Calculated properties

Within r2SCAN, monoclinic CoTa₂Ge₂ (C2/m) is found to have a ρ of 12.64 g/cm^3, an average nearest-neighbor distance of 2.411 Å, an a-axis lattice constant of 9.551 Å, a length of lattice vector b of 3.779 Å, a lattice constant c of 9.289 Å and a lattice parameter β (conventional cell) of 117.4 °.
orthorhombic NiAu₂ (Cmmm) (Amm2 order) was studied in r2SCAN, where its ρ equals 16.42 g/cm^3, its average nearest-neighbor distance equals 2.679 Å, its a-axis lattice constant equals 4.106 Å, its length of lattice vector b equals 12.25 Å and its lattice constant c equals 3.642 Å.